Simulation summary

Formula; Space group; Theory; Formation energy from the elements [eV per atom]
MnLi2Br6; P-31m, no. 162; r2SCAN+U+rVV10; -1.12
GaIn2Pd9; P4/mmm, no. 123; r2SCAN meta-GGA; -0.46
CrNaCs2Br6; P-3m1, no. 164; r2SCAN+U+rVV10; -1.62
C16H12Cl2N4Zn; P-1, no. 2; r2SCAN+rVV10; -0.10
SnZn2Sc3; Cmmm, no. 65; r2SCAN meta-GGA; -0.47
In3Au2PtSc2Y; Amm2, no. 38; r2SCAN meta-GGA; -0.88
Pd7PtAg4; P-1; r2SCAN meta-GGA; -0.03
Pd2Pt9In; P4/mmm; r2SCAN meta-GGA; -0.17